Task: estimate the MVS result for the (100) surface of CuIrS2 (space group P2/m) (17.7 Å film).
Answer: VBM depth below vacuum 3.80 eV